Simulation summary

We ran GGA-PBEsol on Ra2YAsO6 (Fm-3m) (remark: without LO-TO splitting) and found that its highest zone-center phonon frequency is 688 cm⁻¹.

We ran PET-MAD-S 1.6 (machine-learned potential) on Sr2SnPbSi (Pm) (at the lattice parameters of Sr2SnSiGe) and found that its lowest optical phonon at the zone centre (negative if imaginary) is 12.03 cm⁻¹.